Relaxed structures from a DFT study of the reaction O-Mn(EtCp)* + H2O → O-Mn(OH)* + EtCpH (co-reactant's ligand exchange; following O-H* + Mn(EtCp)2 → O-Mn(EtCp)* + EtCpH; the grafted Mn is bonded to one O and one OH of the surface) on α-cristobalite SiO2(101) with 4.9 single silanols per nm²

They can include metastable forms and reference structures, such as a clean host or a free molecule. Learned potentials proposed many of the starting structures, and made any amorphous part.

A slab (C7H26MnO65Si32, net moment 1 μB), relaxed in r2SCAN+rVV10 with the first 40 atoms held:
131
Lattice="12.8567 0 0 -2.0524 12.6918 0 0 0 25" pbc="T T F"
H 7.08 2.814 6
H 3.353 5.987 6
H -0.375 9.16 6
H 8.755 12.333 6
H 1.73 0.184 6.474
H 10.859 3.357 6.474
H 7.132 6.53 6.474
H 3.405 9.703 6.474
O 5.86 1.102 7.332
O 2.133 4.275 7.332
O 11.262 7.448 7.332
O 7.535 10.621 7.332
Si 6.589 2.542 7.355
Si 2.862 5.715 7.355
Si -0.866 8.888 7.355
Si 8.264 12.061 7.355
Si 2.254 0.294 7.843
O 9.266 0.518 7.774
Si 11.383 3.467 7.843
O 5.539 3.691 7.774
Si 7.656 6.64 7.843
O 1.812 6.864 7.774
Si 3.929 9.813 7.843
O 10.942 10.037 7.774
O 0 2.816 7.898
O 9.129 5.989 7.898
O 5.402 9.162 7.898
O 1.675 12.335 7.898
Si 5.232 0.017 8.345
O 2.383 1.84 8.29
Si 1.505 3.19 8.345
O 11.512 5.013 8.29
Si 10.634 6.363 8.345
O 7.785 8.186 8.29
Si 6.907 9.536 8.345
O 4.058 11.358 8.29
O 7.806 2.577 8.414
O 4.078 5.75 8.414
O 0.351 8.923 8.414
O 9.48 12.096 8.414
Si 9.103 1.718 8.854
O 10.406 2.673 8.865
Si 5.376 4.891 8.859
O 6.681 5.844 8.866
Si 1.651 8.07 8.862
O 2.96 9.015 8.861
Si 10.78 11.239 8.853
O -0.778 12.197 8.862
O 5.3 0.674 9.809
O 1.509 3.822 9.83
O 10.635 6.987 9.833
O 6.94 10.167 9.824
O 10.581 10.669 10.35
O 8.897 1.143 10.354
O 5.17 4.336 10.368
O 1.457 7.56 10.385
O 1.733 11.678 11.12
Si 4.554 0.4 11.207
O -0.034 2.224 11.249
O 5.48 8.482 11.236
Si 6.245 9.911 11.247
Si 0.815 3.604 11.266
O 9.153 5.347 11.268
Si 9.948 6.762 11.271
O 3.535 1.625 11.472
O 5.199 11.113 11.532
O -0.142 4.86 11.598
O 8.94 7.984 11.594
Si 9.334 1.345 11.9
Si 5.59 4.517 11.924
Si 1.885 7.818 11.932
Si 11.056 10.905 11.883
O -0.328 10.331 12.144
O 10.805 0.754 12.175
O 7.073 3.947 12.192
O 3.35 7.193 12.207
O -1.719 12.481 12.236
O 9.422 2.909 12.288
O 5.66 6.075 12.344
O 2.002 9.366 12.349
O 5.714 0.446 12.361
Si 12.35 1.154 12.382
O 1.968 3.556 12.403
Si 8.627 4.309 12.406
O 11.099 6.789 12.408
Si 4.911 7.502 12.407
O 7.387 9.969 12.392
Si 1.215 10.795 12.414
Si 3.283 2.659 12.692
Si 8.722 9.116 12.736
Si 4.959 12.223 12.678
O 8.282 0.519 12.825
O 4.549 3.667 12.839
Si -0.407 5.967 12.754
O 9.99 10.114 12.82
O 0.824 7.007 12.858
O 1.494 11.687 13.699
O 5.193 8.245 13.838
H 3.1 0.785 13.903
O -0.263 1.822 13.851
O 8.876 4.986 13.868
O 2.995 1.765 14.026
H 4.906 10.496 14.121
O 4.588 11.411 14.066
H 0.634 1.725 14.199
H 9.786 4.951 14.193
O -0.737 5.222 14.166
H 6.107 8.193 14.155
O 8.376 8.403 14.161
H -0.352 4.352 14.315
H 8.775 7.545 14.341
H 5.276 0.978 14.375
H -0.165 9.377 14.687
H 2.319 8.414 15.134
H -0.674 11.817 15.092
O 5.226 0.653 15.286
H 10.763 10.789 15.342
Mn 2.708 11.289 15.251
H 4.512 1.174 15.67
C -0.202 9.798 15.696
C -1.099 11.03 15.718
C 2.331 9.268 15.796
C 1.194 10.028 16.185
H -0.644 9.015 16.324
H 4.48 9.43 16.39
C 3.47 9.807 16.466
H -1.213 11.422 16.731
C 1.625 11.059 17.059
C 3.039 10.921 17.247
H 0.99 11.801 17.521
H 3.659 11.544 17.875

A slab (C7H26MnO65Si32, net moment 5 μB), relaxed in r2SCAN+rVV10 with the first 40 atoms held:
131
Lattice="12.8567 0 0 -2.0524 12.6918 0 0 0 25" pbc="T T F"
H 7.08 2.814 6
H 3.353 5.987 6
H -0.375 9.16 6
H 8.755 12.333 6
H 1.73 0.184 6.474
H 10.859 3.357 6.474
H 7.132 6.53 6.474
H 3.405 9.703 6.474
O 5.86 1.102 7.332
O 2.133 4.275 7.332
O 11.262 7.448 7.332
O 7.535 10.621 7.332
Si 6.589 2.542 7.355
Si 2.862 5.715 7.355
Si -0.866 8.888 7.355
Si 8.264 12.061 7.355
Si 2.254 0.294 7.843
O 9.266 0.518 7.774
Si 11.383 3.467 7.843
O 5.539 3.691 7.774
Si 7.656 6.64 7.843
O 1.812 6.864 7.774
Si 3.929 9.813 7.843
O 10.942 10.037 7.774
O 0 2.816 7.898
O 9.129 5.989 7.898
O 5.402 9.162 7.898
O 1.675 12.335 7.898
Si 5.232 0.017 8.345
O 2.383 1.84 8.29
Si 1.505 3.19 8.345
O 11.512 5.013 8.29
Si 10.634 6.363 8.345
O 7.785 8.186 8.29
Si 6.907 9.536 8.345
O 4.058 11.358 8.29
O 7.806 2.577 8.414
O 4.078 5.75 8.414
O 0.351 8.923 8.414
O 9.48 12.096 8.414
Si 9.103 1.719 8.849
O 10.407 2.673 8.865
Si 5.377 4.89 8.856
O 6.68 5.846 8.865
Si 1.652 8.07 8.863
O 2.959 9.016 8.86
Si 10.777 11.238 8.851
O -0.777 12.193 8.864
O 5.308 0.66 9.814
O 1.516 3.803 9.842
O 10.645 6.995 9.829
O 6.926 10.171 9.827
O 8.893 1.139 10.343
O 10.545 10.672 10.344
O 5.183 4.317 10.358
O 1.47 7.559 10.388
O 1.736 11.659 11.126
Si 4.57 0.375 11.213
O 5.486 8.484 11.242
O -0.004 2.189 11.266
Si 0.845 3.569 11.288
O 9.178 5.34 11.252
Si 9.969 6.756 11.268
Si 6.252 9.911 11.262
O 3.549 1.602 11.474
O -0.113 4.82 11.636
O 8.953 7.965 11.604
O 5.218 11.109 11.596
Si 9.356 1.346 11.878
Si 5.627 4.506 11.905
Si 1.906 7.804 11.936
Si 11.046 10.875 11.871
O 10.817 0.718 12.128
O -0.342 10.265 12.062
O 7.11 3.929 12.17
O 3.373 7.186 12.21
O 9.478 2.91 12.258
O 5.696 6.065 12.309
O -1.701 12.444 12.256
O 5.707 0.406 12.376
Si 12.357 1.114 12.381
O 2 3.504 12.428
Si 8.662 4.297 12.388
O 11.126 6.774 12.397
Si 4.938 7.486 12.408
O 2.005 9.354 12.363
O 7.404 9.954 12.397
Si 1.174 10.76 12.386
Si 3.342 2.64 12.695
Si 8.731 9.096 12.745
Si 4.982 12.25 12.713
O 8.292 0.567 12.822
O 4.588 3.666 12.83
Si -0.387 5.952 12.765
O 9.998 10.091 12.828
O 0.854 6.98 12.857
O 1.353 11.635 13.703
H 3.125 0.761 13.87
O 12.548 1.773 13.861
O 8.906 4.962 13.856
O 5.237 8.187 13.85
O 3.151 1.737 14.049
H 9.819 4.94 14.176
O -0.744 5.244 14.189
H 6.152 8.126 14.16
O 8.38 8.387 14.171
O 4.688 11.526 14.165
H 0.533 1.601 14.295
H 5.091 10.657 14.305
H -0.296 4.422 14.408
H 8.812 7.552 14.378
H -0.033 8.773 14.733
H 2.587 8.171 15.056
H 4.463 1.348 15.24
H -0.832 11.094 15.277
Mn 2.573 11.291 15.258
H 10.743 9.899 15.506
H 5.91 1.037 15.728
O 5 0.731 15.777
C 2.483 8.938 15.81
C -0.108 9.113 15.772
C -1.141 10.231 15.872
H -0.465 8.244 16.339
C 1.259 9.49 16.261
H 4.597 9.299 16.43
C 3.55 9.548 16.524
H -1.269 10.561 16.904
C 1.577 10.463 17.247
C 2.988 10.49 17.42
H 0.87 11.072 17.792
H 3.53 11.113 18.116

A slab (C7H26MnO65Si32, net moment 1 μB), relaxed in r2SCAN+rVV10 with the first 40 atoms held:
131
Lattice="12.8567 0 0 -2.0524 12.6918 0 0 0 25" pbc="T T F"
H 7.08 2.814 6
H 3.353 5.987 6
H -0.375 9.16 6
H 8.755 12.333 6
H 1.73 0.184 6.474
H 10.859 3.357 6.474
H 7.132 6.53 6.474
H 3.405 9.703 6.474
O 5.86 1.102 7.332
O 2.133 4.275 7.332
O 11.262 7.448 7.332
O 7.535 10.621 7.332
Si 6.589 2.542 7.355
Si 2.862 5.715 7.355
Si -0.866 8.888 7.355
Si 8.264 12.061 7.355
Si 2.254 0.294 7.843
O 9.266 0.518 7.774
Si 11.383 3.467 7.843
O 5.539 3.691 7.774
Si 7.656 6.64 7.843
O 1.812 6.864 7.774
Si 3.929 9.813 7.843
O 10.942 10.037 7.774
O 0 2.816 7.898
O 9.129 5.989 7.898
O 5.402 9.162 7.898
O 1.675 12.335 7.898
Si 5.232 0.017 8.345
O 2.383 1.84 8.29
Si 1.505 3.19 8.345
O 11.512 5.013 8.29
Si 10.634 6.363 8.345
O 7.785 8.186 8.29
Si 6.907 9.536 8.345
O 4.058 11.358 8.29
O 7.806 2.577 8.414
O 4.078 5.75 8.414
O 0.351 8.923 8.414
O 9.48 12.096 8.414
Si 9.106 1.72 8.851
O 10.406 2.677 8.864
Si 5.377 4.889 8.853
O 6.677 5.849 8.865
Si 1.652 8.069 8.854
O 2.958 9.018 8.863
Si 10.78 11.238 8.855
O -0.777 12.195 8.862
O 5.27 0.674 9.81
O 1.524 3.834 9.824
O 10.65 7.004 9.825
O 6.891 10.174 9.831
O 5.183 4.293 10.342
O 8.929 1.144 10.352
O 1.473 7.519 10.366
O 10.58 10.665 10.353
Si 4.557 0.405 11.228
O 0.043 2.188 11.237
O 9.147 5.379 11.239
O 1.748 11.671 11.167
Si 0.848 3.594 11.264
Si 9.963 6.778 11.261
O 5.467 8.537 11.31
Si 6.243 9.96 11.29
O 3.53 1.618 11.524
O -0.158 4.814 11.592
O 8.965 8.005 11.588
O 5.227 11.165 11.651
Si 9.398 1.386 11.883
Si 5.634 4.493 11.885
Si 1.905 7.737 11.911
Si 11.079 10.883 11.883
O -0.308 10.285 12.113
O 10.857 0.772 12.174
O 9.511 2.957 12.232
O 7.115 3.913 12.152
O 5.732 6.066 12.237
O 3.379 7.143 12.211
O -1.68 12.454 12.245
O 2.012 9.292 12.339
O 5.72 0.472 12.355
Si 12.412 1.141 12.383
O 2.003 3.592 12.397
Si 8.658 4.32 12.373
O 11.115 6.776 12.397
Si 4.944 7.458 12.405
O 7.427 10 12.393
Si 1.226 10.741 12.417
Si 3.314 2.692 12.718
Si -0.41 5.925 12.745
Si 8.744 9.126 12.738
Si 4.991 12.344 12.739
O 8.332 0.621 12.836
O 4.587 3.693 12.824
O 0.849 6.935 12.84
O 10.024 10.103 12.842
O -0.187 1.816 13.845
O 8.892 4.988 13.841
O 1.529 11.489 13.771
O 5.227 8.061 13.902
O 2.98 1.894 14.094
O 8.361 8.399 14.15
H 2.587 9.274 14.096
H 3.288 0.972 14.152
H 0.73 1.771 14.154
H 9.801 4.952 14.169
O -0.758 5.192 14.158
H 6.161 8.125 14.154
O 4.671 11.708 14.221
H -0.362 4.329 14.324
H 8.783 7.557 14.348
H 3.911 9.09 14.826
H 5.414 11.531 14.802
O 3.01 9.43 14.958
H -0.141 9.95 15.363
Mn 2.653 11.441 15.383
H 2.476 0.172 16.204
H 4.815 1.527 16.173
C -0.532 10.074 16.375
H -1.117 10.997 16.39
C 4.665 0.521 16.536
H -1.214 9.249 16.586
C 1.374 12.495 16.563
C 1.606 11.198 17.141
C 3.595 12.378 17.13
H 4.647 12.613 17.222
H 1.126 9.155 17.399
C 0.602 10.116 17.395
C 2.995 11.158 17.491
H 3.505 10.302 17.912
H 0.181 10.239 18.401

A slab (C7H26MnO65Si32, net moment 5 μB), relaxed in r2SCAN+rVV10 with the first 40 atoms held:
131
Lattice="12.8567 0 0 -2.0524 12.6918 0 0 0 25" pbc="T T F"
H 7.08 2.814 6
H 3.353 5.987 6
H -0.375 9.16 6
H 8.755 12.333 6
H 1.73 0.184 6.474
H 10.859 3.357 6.474
H 7.132 6.53 6.474
H 3.405 9.703 6.474
O 5.86 1.102 7.332
O 2.133 4.275 7.332
O 11.262 7.448 7.332
O 7.535 10.621 7.332
Si 6.589 2.542 7.355
Si 2.862 5.715 7.355
Si -0.866 8.888 7.355
Si 8.264 12.061 7.355
Si 2.254 0.294 7.843
O 9.266 0.518 7.774
Si 11.383 3.467 7.843
O 5.539 3.691 7.774
Si 7.656 6.64 7.843
O 1.812 6.864 7.774
Si 3.929 9.813 7.843
O 10.942 10.037 7.774
O 0 2.816 7.898
O 9.129 5.989 7.898
O 5.402 9.162 7.898
O 1.675 12.335 7.898
Si 5.232 0.017 8.345
O 2.383 1.84 8.29
Si 1.505 3.19 8.345
O 11.512 5.013 8.29
Si 10.634 6.363 8.345
O 7.785 8.186 8.29
Si 6.907 9.536 8.345
O 4.058 11.358 8.29
O 7.806 2.577 8.414
O 4.078 5.75 8.414
O 0.351 8.923 8.414
O 9.48 12.096 8.414
Si 9.107 1.721 8.848
O 10.407 2.678 8.864
Si 5.376 4.888 8.853
O 6.677 5.848 8.865
Si 1.652 8.069 8.855
O 2.959 9.017 8.864
Si 10.778 11.237 8.855
O -0.776 12.192 8.864
O 5.271 0.658 9.82
O 1.53 3.84 9.819
O 10.654 7.007 9.824
O 6.892 10.17 9.832
O 8.935 1.144 10.349
O 5.184 4.286 10.341
O 1.47 7.529 10.371
O 10.561 10.669 10.351
Si 4.578 0.374 11.246
O 0.083 2.165 11.228
O 9.154 5.376 11.231
O 1.786 11.631 11.188
Si 0.866 3.582 11.261
Si 9.973 6.773 11.262
O 5.489 8.521 11.323
Si 6.258 9.948 11.295
O 3.543 1.575 11.561
O -0.156 4.786 11.599
O 8.975 7.995 11.602
O 5.239 11.151 11.655
Si 9.425 1.393 11.871
Si 5.646 4.476 11.881
Si 1.909 7.723 11.916
Si 11.08 10.869 11.876
O 7.131 3.897 12.134
O -0.309 10.252 12.061
O 10.881 0.77 12.152
O 9.539 2.962 12.221
O 5.74 6.048 12.24
O 3.388 7.129 12.193
O -1.662 12.435 12.254
O 5.743 0.436 12.376
Si 12.437 1.129 12.377
O 2.031 3.59 12.383
Si 8.67 4.316 12.363
O 11.129 6.762 12.393
Si 4.951 7.439 12.407
O 2.005 9.267 12.391
O 7.447 10.001 12.388
Si 1.21 10.712 12.424
Si 3.327 2.679 12.729
Si -0.403 5.901 12.749
Si 8.753 9.12 12.748
Si 5.041 12.334 12.74
O 8.359 0.635 12.829
O 4.61 3.666 12.825
O 0.863 6.902 12.842
O 10.039 10.091 12.848
O -0.175 1.815 13.835
O 8.893 4.981 13.833
O 1.445 11.472 13.788
O 5.207 8.026 13.913
O 2.967 1.917 14.119
H 3.224 0.983 14.189
H 0.738 1.774 14.157
H 9.799 4.946 14.169
O -0.759 5.175 14.162
H 6.134 8.141 14.171
O 8.356 8.406 14.16
H 2.513 9.078 14.247
O 4.809 11.677 14.231
H -0.369 4.31 14.331
H 8.776 7.566 14.372
H 3.869 8.858 14.903
H 5.441 11.913 14.917
O 2.988 9.236 15.079
Mn 2.726 11.393 15.317
H 0.235 9.695 16.003
H 5.246 1.619 16.224
H -0.711 11.169 16.189
H 2.764 0.679 16.599
C 4.99 0.664 16.663
C -0.326 10.297 16.722
C 3.678 0.171 16.871
H -1.178 9.706 17.064
C 3.847 12.394 17.176
H 4.923 12.499 17.229
C 1.713 11.592 17.5
C 3.089 11.311 17.69
C 0.562 10.715 17.896
H 3.485 10.418 18.153
H 0.954 9.823 18.393
H -0.05 11.236 18.639

A slab (C7H26MnO65Si32, net moment 1 μB), relaxed in r2SCAN+rVV10 with the first 40 atoms held:
131
Lattice="12.8567 0 0 -2.0524 12.6918 0 0 0 25" pbc="T T F"
H 7.08 2.814 6
H 3.353 5.987 6
H -0.375 9.16 6
H 8.755 12.333 6
H 1.73 0.184 6.474
H 10.859 3.357 6.474
H 7.132 6.53 6.474
H 3.405 9.703 6.474
O 5.86 1.102 7.332
O 2.133 4.275 7.332
O 11.262 7.448 7.332
O 7.535 10.621 7.332
Si 6.589 2.542 7.355
Si 2.862 5.715 7.355
Si -0.866 8.888 7.355
Si 8.264 12.061 7.355
Si 2.254 0.294 7.843
O 9.266 0.518 7.774
Si 11.383 3.467 7.843
O 5.539 3.691 7.774
Si 7.656 6.64 7.843
O 1.812 6.864 7.774
Si 3.929 9.813 7.843
O 10.942 10.037 7.774
O 0 2.816 7.898
O 9.129 5.989 7.898
O 5.402 9.162 7.898
O 1.675 12.335 7.898
Si 5.232 0.017 8.345
O 2.383 1.84 8.29
Si 1.505 3.19 8.345
O 11.512 5.013 8.29
Si 10.634 6.363 8.345
O 7.785 8.186 8.29
Si 6.907 9.536 8.345
O 4.058 11.358 8.29
O 7.806 2.577 8.414
O 4.078 5.75 8.414
O 0.351 8.923 8.414
O 9.48 12.096 8.414
Si 9.105 1.721 8.847
Si 10.776 11.238 8.849
O 10.408 2.675 8.864
Si 5.377 4.891 8.858
O 6.68 5.846 8.865
Si 1.65 8.069 8.86
O 2.958 9.015 8.863
O -0.775 12.19 8.865
O 5.31 0.639 9.824
O 1.534 3.801 9.843
O 10.662 7.003 9.824
O 6.91 10.164 9.833
O 8.905 1.148 10.342
O 10.528 10.671 10.339
O 5.183 4.326 10.363
O 1.45 7.547 10.378
Si 4.603 0.351 11.239
O 9.198 5.323 11.214
O 1.763 11.635 11.175
O 0.058 2.144 11.256
Si 0.882 3.539 11.293
Si 9.987 6.738 11.258
O 5.502 8.469 11.269
Si 6.265 9.898 11.284
O 3.578 1.573 11.506
O -0.101 4.77 11.649
O 8.963 7.935 11.605
O 5.234 11.088 11.653
Si 9.39 1.36 11.869
Si 5.645 4.5 11.908
Si 1.907 7.761 11.921
Si 11.05 10.844 11.86
O -0.339 10.211 12.005
O 10.848 0.718 12.101
O 7.133 3.922 12.14
O 3.374 7.132 12.153
O 9.52 2.922 12.256
O 5.712 6.055 12.334
O -1.682 12.405 12.275
O 5.74 0.376 12.396
Si 12.389 1.088 12.374
O 2.035 3.484 12.433
Si 8.682 4.297 12.365
O 11.143 6.74 12.388
Si 4.925 7.462 12.411
O 2.012 9.306 12.373
O 7.436 9.93 12.398
Si 1.165 10.699 12.381
Si 3.378 2.622 12.72
O 8.327 0.599 12.815
O 4.62 3.652 12.838
Si -0.378 5.91 12.765
Si 8.749 9.059 12.753
O 10.022 10.052 12.827
Si 5.041 12.256 12.754
O 0.863 6.94 12.855
O 1.261 11.555 13.727
O 12.568 1.763 13.849
O 8.913 4.997 13.821
H 3.101 0.766 13.886
O 5.12 8.163 13.871
O 3.192 1.727 14.081
H 9.817 4.953 14.163
O -0.733 5.211 14.194
H 6.028 8.217 14.198
O 8.425 8.343 14.179
H 0.545 1.592 14.3
H 8.736 7.439 14.3
H 4.584 10.72 14.331
O 4.904 11.629 14.258
H -0.335 4.355 14.38
H -1.157 9.258 14.826
H 1.329 8.338 14.922
H -1.354 11.735 15.117
H 4.518 0.843 15.266
H 3.682 12.547 15.256
H 9.97 10.93 15.477
Mn 1.722 11.06 15.491
O 4.892 0.062 15.71
C 1.394 9.034 15.746
C -1.132 9.704 15.824
C 11.003 11.047 15.805
H 3.561 8.946 16.323
C 0.292 9.788 16.278
H 11.184 9.01 16.48
C 2.576 9.36 16.478
H 10.992 11.509 16.794
C 0.816 10.576 17.352
C 2.202 10.302 17.464
H 0.261 11.274 17.96
H 2.886 10.821 18.12

A slab (C7H26MnO65Si32, net moment 3 μB), relaxed in r2SCAN+rVV10 with the first 40 atoms held:
131
Lattice="12.8567 0 0 -2.0524 12.6918 0 0 0 25" pbc="T T F"
H 7.08 2.814 6
H 3.353 5.987 6
H -0.375 9.16 6
H 8.755 12.333 6
H 1.73 0.184 6.474
H 10.859 3.357 6.474
H 7.132 6.53 6.474
H 3.405 9.703 6.474
O 5.86 1.102 7.332
O 2.133 4.275 7.332
O 11.262 7.448 7.332
O 7.535 10.621 7.332
Si 6.589 2.542 7.355
Si 2.862 5.715 7.355
Si -0.866 8.888 7.355
Si 8.264 12.061 7.355
Si 2.254 0.294 7.843
O 9.266 0.518 7.774
Si 11.383 3.467 7.843
O 5.539 3.691 7.774
Si 7.656 6.64 7.843
O 1.812 6.864 7.774
Si 3.929 9.813 7.843
O 10.942 10.037 7.774
O 0 2.816 7.898
O 9.129 5.989 7.898
O 5.402 9.162 7.898
O 1.675 12.335 7.898
Si 5.232 0.017 8.345
O 2.383 1.84 8.29
Si 1.505 3.19 8.345
O 11.512 5.013 8.29
Si 10.634 6.363 8.345
O 7.785 8.186 8.29
Si 6.907 9.536 8.345
O 4.058 11.358 8.29
O 7.806 2.577 8.414
O 4.078 5.75 8.414
O 0.351 8.923 8.414
O 9.48 12.096 8.414
Si 9.103 1.72 8.844
Si 10.775 11.238 8.849
O 10.409 2.671 8.866
Si 5.378 4.891 8.856
O 6.681 5.847 8.864
Si 1.65 8.069 8.861
O 2.958 9.015 8.862
O -0.777 12.191 8.866
O 5.304 0.647 9.822
O 1.534 3.786 9.848
O 10.671 7.005 9.823
O 6.917 10.168 9.831
O 8.877 1.145 10.333
O 10.525 10.664 10.336
O 5.197 4.321 10.359
O 1.456 7.547 10.38
Si 4.609 0.355 11.244
O 9.249 5.3 11.213
O 1.774 11.637 11.168
O 0.068 2.162 11.317
Si 0.909 3.546 11.314
Si 10.011 6.728 11.261
O 5.52 8.469 11.268
Si 6.282 9.896 11.285
O 3.588 1.575 11.535
O 8.971 7.909 11.615
O -0.068 4.784 11.66
O 5.25 11.082 11.661
Si 9.399 1.334 11.849
Si 5.683 4.504 11.895
Si 1.93 7.763 11.919
Si 11.061 10.827 11.853
O 10.852 0.66 12.017
O -0.324 10.2 11.979
O 7.17 3.918 12.119
O 3.396 7.125 12.136
O 9.552 2.891 12.25
O 5.751 6.059 12.314
O -1.686 12.385 12.284
O 5.757 0.372 12.391
Si 12.375 1.063 12.368
O 2.075 3.503 12.438
Si 8.722 4.273 12.357
O 11.168 6.745 12.391
Si 4.946 7.456 12.405
O 2.034 9.309 12.369
O 7.459 9.923 12.393
Si 1.176 10.697 12.37
Si 3.419 2.646 12.736
O 8.35 0.583 12.821
O 4.665 3.668 12.838
Si -0.351 5.922 12.774
Si 8.764 9.043 12.755
O 10.045 10.026 12.831
Si 5.055 12.252 12.758
O 0.889 6.953 12.867
O 1.231 11.551 13.713
O 12.534 1.745 13.84
O 8.95 4.965 13.817
O 5.127 8.14 13.871
H 2.988 0.882 13.968
O 3.305 1.793 14.128
H 9.856 4.931 14.154
O -0.709 5.229 14.205
H 6.032 8.222 14.199
O 8.44 8.336 14.186
H 8.733 7.426 14.303
O 4.919 11.64 14.269
H -0.235 4.425 14.438
H 4.458 10.791 14.355
H 12.549 1.152 14.597
H 0.893 8.506 14.924
H -1.248 11.956 14.987
H -1.48 9.474 15.068
H 4.556 0.9 15.172
H 3.732 12.608 15.233
H 9.958 11.466 15.445
Mn 1.761 11.183 15.485
O 4.938 0.15 15.672
C 1.085 9.154 15.769
C -1.852 11.477 15.762
C -1.348 10.051 15.987
H 3.245 8.774 16.228
C 2.338 9.327 16.416
C 0.087 9.97 16.407
H 10.887 9.562 16.745
H -1.773 12.072 16.674
C 2.119 10.328 17.411
C 0.729 10.687 17.424
H 2.873 10.745 18.062
H 0.275 11.421 18.074

A slab (C7H26MnO65Si32, net moment 5 μB), relaxed in r2SCAN+rVV10 with the first 40 atoms held:
131
Lattice="12.8567 0 0 -2.0524 12.6918 0 0 0 25" pbc="T T F"
H 7.08 2.814 6
H 3.353 5.987 6
H -0.375 9.16 6
H 8.755 12.333 6
H 1.73 0.184 6.474
H 10.859 3.357 6.474
H 7.132 6.53 6.474
H 3.405 9.703 6.474
O 5.86 1.102 7.332
O 2.133 4.275 7.332
O 11.262 7.448 7.332
O 7.535 10.621 7.332
Si 6.589 2.542 7.355
Si 2.862 5.715 7.355
Si -0.866 8.888 7.355
Si 8.264 12.061 7.355
Si 2.254 0.294 7.843
O 9.266 0.518 7.774
Si 11.383 3.467 7.843
O 5.539 3.691 7.774
Si 7.656 6.64 7.843
O 1.812 6.864 7.774
Si 3.929 9.813 7.843
O 10.942 10.037 7.774
O 0 2.816 7.898
O 9.129 5.989 7.898
O 5.402 9.162 7.898
O 1.675 12.335 7.898
Si 5.232 0.017 8.345
O 2.383 1.84 8.29
Si 1.505 3.19 8.345
O 11.512 5.013 8.29
Si 10.634 6.363 8.345
O 7.785 8.186 8.29
Si 6.907 9.536 8.345
O 4.058 11.358 8.29
O 7.806 2.577 8.414
O 4.078 5.75 8.414
O 0.351 8.923 8.414
O 9.48 12.096 8.414
Si 9.1 1.718 8.849
O 10.408 2.669 8.867
Si 5.378 4.892 8.856
O 6.681 5.847 8.865
Si 1.652 8.07 8.863
O 2.959 9.016 8.86
Si 10.777 11.239 8.853
O -0.778 12.194 8.864
O 5.301 0.657 9.817
O 1.519 3.787 9.848
O 10.653 6.994 9.829
O 6.947 10.173 9.822
O 8.855 1.141 10.337
O 5.191 4.332 10.362
O 1.468 7.556 10.387
O 10.545 10.682 10.35
O 1.726 11.664 11.132
Si 4.575 0.372 11.224
O 9.232 5.298 11.246
O 5.493 8.477 11.212
Si 6.262 9.902 11.248
O 0.008 2.19 11.312
Si 0.869 3.564 11.307
Si 9.989 6.731 11.27
O 3.57 1.607 11.504
O -0.089 4.819 11.643
O 8.949 7.92 11.612
O 5.225 11.097 11.568
Si 9.344 1.312 11.868
Si 5.65 4.523 11.905
Si 1.914 7.802 11.932
Si 11.041 10.861 11.882
O 10.808 0.662 12.043
O -0.343 10.261 12.067
O 7.132 3.94 12.155
O 3.384 7.183 12.193
O 9.481 2.867 12.28
O 5.721 6.082 12.318
O -1.728 12.422 12.313
O 5.718 0.378 12.381
Si 12.326 1.096 12.375
O 2.029 3.509 12.437
Si 8.69 4.272 12.387
O 11.145 6.767 12.401
Si 4.946 7.494 12.389
O 2.012 9.353 12.357
O 7.408 9.927 12.39
Si 1.175 10.756 12.39
Si 3.378 2.658 12.718
Si 8.728 9.06 12.743
Si 4.987 12.212 12.713
O 8.304 0.519 12.827
O 4.613 3.696 12.835
Si -0.366 5.948 12.771
O 9.999 10.052 12.827
O 0.87 6.982 12.864
O 1.358 11.614 13.715
O 12.479 1.809 13.836
O 8.935 4.954 13.848
O 5.232 8.23 13.822
H 3.097 0.825 13.926
O 3.253 1.783 14.093
H 6.141 8.159 14.147
O 4.695 11.416 14.126
H 9.848 4.93 14.168
O -0.714 5.233 14.194
O 8.374 8.355 14.172
H 5.031 10.507 14.174
H 8.762 7.491 14.348
H -0.257 4.41 14.396
H 12.517 1.236 14.604
H 0.003 8.861 14.76
H 4.505 1.325 15.237
H 2.607 8.217 15.15
Mn 2.641 11.292 15.219
H -0.783 11.189 15.279
H 10.776 10.002 15.487
O 5.08 0.702 15.732
C -0.087 9.207 15.796
C 2.5 9.002 15.886
C -1.115 10.331 15.872
C 1.275 9.578 16.306
H -0.46 8.343 16.361
H 4.609 9.359 16.532
C 3.562 9.613 16.608
H 5.017 0.932 16.663
H -1.262 10.664 16.902
C 1.587 10.563 17.279
C 2.995 10.579 17.473
H 0.875 11.187 17.8
H 3.537 11.199 18.174
